the reaction SiH3OC(CH3)(CHC(CH3)(O))* → SiH2OC(CH3)(CHC(CH3)(O))* + H* on Ru(10-15) was studied in optB88-vdW//rev-vdW-DF2 (remark: the same calculation in rev-vdW-DF2 missed its lab check; it probably has a faster way to split; no saddle, as the path falls straight to the products; a reactant or product has no intact minimum), where its energy of the proposed path's top relative to the gas-phase reactant equals -1.63 eV.